crystal & symmetry & experimental value & theory & result \\
\hline
CoFeF$_{8}$ (cobalt iron fluoride) & P$\bar{1}$ & - & r2SCAN+U & density 3.58 g/cm³ \\
YHCl$_{2}$ & P6$_{3}$/mmc & - & rev-vdW-DF2 & density 3.42 g/cm³; energy above competing phases -50 meV/atom \\
Sr-Pt-Al compound SrPt$_{3}$Al$_{2}$ & P6/mmm & - & DFT (PBE) & density 10.80 g/cm³; energy above competing phases -60 meV/atom; cohesive energy 5.20 eV/atom; states at Fermi level 0.24 per eV per atom \\
BaCu$_{2}$ThSe$_{4}$ (barium copper thorium selenide) & P$\bar{3}$m1 & - & r2SCAN+rVV10 & density 6.49 g/cm³; energy above competing phases 186 meV/atom; cohesive energy 4.74 eV/atom \\
Ba2SrPb2O7 & Cm & - & r2SCAN meta-GGA & density 7.45 g/cm³; energy above competing phases 17 meV/atom; cohesive energy 4.71 eV/atom \\
VIr2 & Pnma & - & r2SCAN meta-GGA & density 17.43 g/cm³; energy above competing phases 60 meV/atom; cohesive energy 6.82 eV/atom; states at Fermi level 0.70 per eV per atom \\
CrMoO$_{4}$ (chromium molybdenum oxide) & Pnc2 & - & r2SCAN meta-GGA & density 5.62 g/cm³; cohesive energy 5.61 eV/atom; states at Fermi level 0.07 per eV per atom \\
Sc$_{2}$NiAl$_{4}$Si$_{3}$ (scandium nickel aluminum silicide) & P$\bar{3}$m1 & - & r2SCAN meta-GGA & density 3.17 g/cm³; cohesive energy 4.55 eV/atom; states at Fermi level 0.31 per eV per atom \\
Na$_{2}$LuAuCl$_{6}$ (sodium lutetium gold chloride) & P2$_{1}$/c & - & r2SCAN meta-GGA & density 3.74 g/cm³; energy above competing phases 72 meV/atom; cohesive energy 3.63 eV/atom \\
europium carbodiimide & Pnma & - & r2SCAN meta-GGA & density 4.96 g/cm³; cohesive energy 5.78 eV/atom \\
RbBeF$_{3}$ (rubidium beryllium fluoride) & Pm$\bar{3}$m & - & r2SCAN meta-GGA & density 4.56 g/cm³; energy above competing phases 415 meV/atom; cohesive energy 4.40 eV/atom \\
NiCr(PO4)2 & C2/m & - & r2SCAN meta-GGA & density 4.02 g/cm³; energy above competing phases 19 meV/atom; cohesive energy 5.25 eV/atom; states at Fermi level 0.38 per eV per atom \\
Mo$_{3}$B$_{2}$ (molybdenum boride) & P4/mbm & density = 9.071 g/cm³ (X-ray density) & r2SCAN meta-GGA & density 9.05 g/cm³; cohesive energy 6.25 eV/atom; states at Fermi level 0.47 per eV per atom \\
Y$_{3}$Co$_{2}$B$_{2}$N$_{3}$ & I4/mmm & - & r2SCAN meta-GGA & density 4.40 g/cm³; cohesive energy 5.80 eV/atom; states at Fermi level 0.212 per eV per atom \\
MgSn2WO6 & R3m & - & r2SCAN+rVV10 & density 6.94 g/cm³; energy above competing phases 148 meV/atom; cohesive energy 5.48 eV/atom \\
MgCo2O4 & Fd-3m & - & r2SCAN+U & density 5.18 g/cm³; energy above competing phases -17 meV/atom \\